Task: estimate the r2SCAN result for ErNi2B2 [C2/c].
Answer: K0 178 GPa

Task: estimate the r2SCAN result for TaWTcC2N [Amm2].
Answer: K0 381 GPa

Q: What does r2SCAN give for yttrium oxide fluoride [P2_1/c]?
A: The K0 is 129 GPa.

Q: What does r2SCAN give for ordered Ta0.5Nb0.5C [P6_3/mmc]?
A: The K0 is 325 GPa.